DFT results

S→Al substitution (S in place of Al) at the Σ3 (112)[1-10] symmetric tilt GB in CsCl-structure IrAl, solute at the Al site with the most free volume, 1 atom per 0.88 nm² by DFT-r2SCAN (remark: not checked against measurements) → energy change on moving the solute from a substitutional site in bulk IrAl to the segregation site -0.84 eV